Q: What does r2SCAN give for a tetragonal Ca-Sc-Au compound CaSc4Au5(110) slab [P4/mmm] (slab: large)?
A: The adsorption energy of H by r2SCAN is -0.711 eV.